Calculated properties

- O vacancy with added 2 F near the interface of SiO2 on the polar faces of 4H-SiC (model 3), depth 0.8 Å in a-SiO2 from interface 1, on Si-face 4H-SiC (0001): HISS (remark: one site in one model; shallow levels aren't counted) stable charge across the gap of 4H-SiC 0.00 e